Computed values

Within optB88-vdW, TaAsO₅ (space group P4/nmm) is found to have a calculated minimum vertical band gap of 3.561 eV.
PbZnSeTe (space group P3m1) was studied in LAK (remark: doubtful: the gap is so narrow that the bands may be crossed or inverted), where its calculated minimum vertical band gap equals 0.686 eV.
KS (space group Immm) was studied in r2SCAN, where its calculated minimum vertical band gap equals 2.146 eV.
Within HSE06, Ga₂AlAs₃ (space group P3m1) (biaxially strained by +2.4% in the (0001) plane) is found to have a calculated minimum vertical band gap of 1.104 eV, a strain energy of 13.67 meV atom⁻¹ and an average in-plane normal stress (+ tensile, − compressive) of 3.812 GPa.
Within PBEsol, elpasolite Cs₂KAlF₆ is found to have a calculated minimum vertical band gap of 6.974 eV.
Ba₂ZrPbO₆ (space group Fm3̄m) (uniaxially strained by +0.5% along [111]) was studied in HSE06, where its calculated minimum vertical band gap equals 3.867 eV.
Mg₂Hg₃Se₃Te₂ (space group R3m) (biaxially strained by -1.5% in the (0001) plane) was studied in B3PW91, where its calculated minimum vertical band gap equals 0.345 eV.
Within r²SCAN+rVV10, In₃Al₂P₄Sb (space group R3m) (biaxially strained by +1.5% in the (0001) plane) (remark: doubtful: the gap is so narrow that the bands may be crossed or inverted) is found to have a calculated minimum vertical band gap of 0.106 eV.